DFT results

r²SCAN+rVV10 gives NbMo2O8 (space group P2_1/m) a mass density of 4.79 g/cm^3, a signed distance to the hull of all other phases (positive above) of 24 meV per atom and an atomisation energy per atom of 6.13 eV atom⁻¹.

DFT-r2SCAN predicts that Si3P2S3 (space group Fm-3m) has a mass density of 1.75 g/cm^3, a signed distance to the hull of all other phases (positive above) of 25 meV per atom and an atomisation energy per atom of 4.18 eV atom⁻¹.

DFT-HSE06 predicts that MgBe7Si8N16 (space group P1) has a mass density of 3.25 g/cm^3 and a signed distance to the hull of all other phases (positive above) of 30 meV per atom.

DFT-r2SCAN predicts that Cs7KZr4Ti6Ge6O35Te (space group P1) has a mass density of 4.31 g/cm^3, a signed distance to the hull of all other phases (positive above) of 45 meV per atom and an atomisation energy per atom of 5.69 eV atom⁻¹.